{"compound": "hydroxylated β-Ga2O3(010) surface with 5.8 terminal and 5.8 bridging OH groups per nm²", "system": "Ga atom (in C2H6GaO; bonded to O and C, and to 2 O of the surface) of the adsorbed product of the step O-GaMe2* + N2O → O-GaMe(OMe)* + N2 (earlier: GaMe3 binds at O-H and loses Me as CH4), θ = 0.73 nm⁻²", "method": "r2SCAN ΔSCF on r2SCAN+rVV10 geometries", "remark": "its lab check passed, but had no case like this; the product may have lower forms", "XPS chemical shift of Ga 2p3/2 from the substrate component [eV]": 0.56, "initial-state term of ΔEB(Ga 2p3/2) relative to the substrate line [eV]": 0.56, "core-hole screening contribution to the Ga 2p3/2 BE shift relative to the substrate signal [eV]": 0.00}